{"compound": "Pb2ThS4 (lead thorium sulfide)", "space_group": "I-42d, tetragonal", "method": "HSE06 with spin-orbit coupling", "calculated E_g [eV]": 1.72}
{"compound": "CuBSeS", "space_group": "I212121", "method": "HSE06", "calculated E_g [eV]": 2.58}
{"compound": "RbSeO2F", "space_group": "P2_12_12_1, orthorhombic", "method": "HSE06", "calculated E_g [eV]": 5.17}
{"compound": "Zr3As (zirconium arsenide)", "space_group": "I-4, tetragonal", "method": "r2SCAN", "calculated E_g [eV]": 0.00}
{"compound": "YRhH3 (yttrium rhodium hydride)", "space_group": "Pm-3m, cubic", "method": "PBEsol", "calculated E_g [eV]": 0.00}
{"compound": "KBr2Cl", "space_group": "Pnma, orthorhombic", "method": "r2SCAN+rVV10", "calculated E_g [eV]": 2.52}
{"compound": "rock-salt VN", "space_group": "Fm-3m", "method": "r2SCAN", "calculated E_g [eV]": 0.00, "experiment": "band gap = 0 eV (NaCl type, a metal, no gap)"}
{"compound": "Ba2PbWO6 (barium lead tungsten oxide)", "space_group": "R-3, rhombohedral", "method": "HSE06", "calculated E_g [eV]": 3.01}